NiSi, (100) film, about 10 Å thick by LDA -> work function 5.02 eV
Ti2HgSn (Pmmm) by PET-OMat-S (machine-learned potential) -> incompressibility 101 GPa